EAM (force field) run on face-centered cubic Zr, (001) slab, d_slab = 9.1 Å finished: surface energy γ = 1.4 J/m^2 [experimental value: Zr (α (hcp), P63/mmc): mean surface energy 1.9 J/m²]